compound	symmetry	case	functional	WF [eV]
Ti3MoGa2	P4/mmm, no. 123	(110) face, film thickness 9.0 Å	HSEsol	4.67